zincblende SiC, substitutional platinum on the silicon site (PtSi), 3C polytype, charge 0, spin 1, about Cs symmetry, nucleus: Pt with 4 C at 2.04 to 2.05 Å, part of the defect and with the most spin by HSE06 (remark: transition-metal guests' couplings missed their lab check; the ground state is unsure; much of the isotropic part may be the PAW potential's error; the orbital term is left out, and may be large) -> isotropic ¹⁹⁵Pt hyperfine coupling constant A_iso -538 MHz